Computed values

A (101)-oriented surface of bismuth scandium oxide BiScO4 [#13] was studied in band alignment in G0W0 (on r2SCAN's bands) (remark: about 1.3 eV less on a face of like energy), where its ionization energy (G0W0) equals 8.03 eV and its G0W0 electron affinity of the most stable surface equals 5.28 eV.

RbNbW2O9 [Cmm2] was studied in hybrid DFT (HSE06), where its theoretical minimum direct band gap equals 4.01 eV.

Within DFT (r2SCAN), the rubidium calcium gold arsenide RbCaAu2As2 [#164] is found to have a modulus of elasticity in shear of 23 GPa and an E-modulus of 60 GPa.

Within DFT (r2SCAN), Mg11Zn4InS16 [I4/mmm] is found to have a net magnetic moment μ of 0.00 μB/atom.

Within r2SCAN+rVV10, the mercury indium oxide HgIn2O4 [#227] is found to have a V/N of 14.1 Å^3/atom.

the lanthanum copper oxide LaCu3O4 [#223] was studied in DFT (r2SCAN), where its mass density equals 6.89 g/cm3, its ΔE vs. competing phases equals 65 meV/atom, its cohesive energy Ec equals 4.95 eV per atom and its Fermi-level density of states equals 0.34 per eV per atom.

Na2Ba(O2)(SO4) [Cmc21] was studied in r2SCAN+rVV10, where its mass density equals 3.68 g/cm3, its ΔE vs. competing phases equals 77 meV/atom and its cohesive energy Ec equals 4.45 eV per atom.

Within DFT (r2SCAN), SrNdGaO4 [Pna21] is found to have an E_f of -2.95 eV per atom.

Zr2Co3Sn2 [P-4m2] was studied in DFT (r2SCAN), where its E_f equals -0.40 eV per atom.

Within DFT (r2SCAN), the (20-21) surface of Ge3Si [P3m1] (remark: may be polar) is found to have a γ_surf of 1.15 J/m2.

Within r2SCAN+rVV10, Cs2NaSbCl6 double perovskite is found to have an E_f of -1.86 eV per atom.

Within r2SCAN+rVV10, KCaSb [P4/nmm] is found to have a V/N of 38.4 Å^3/atom.

A (100)-oriented surface of sodium cadmium tantalum nitride NaCd2Ta2N5 [#36] was studied in DFT (r2SCAN), where its IP equals 5.08 eV.

A substitutional P impurity at the S site in distorted perovskite SrHfS3 was studied in r2SCAN+rVV10, against HSE06's band edges, where its acceptor-related photoluminescence band maximum ħω_max equals 0.80 eV and its classical barrier for nonradiative carrier capture equals 0.34 eV.

Ta2CoAu [P4/nmm] was studied in DFT (r2SCAN), where its net magnetic moment μ equals 0.00 μB/atom.

Ca4GeSiO8 [P21/m] was studied in r2SCAN+rVV10, where its modulus of elasticity in shear equals 50 GPa and its E-modulus equals 129 GPa.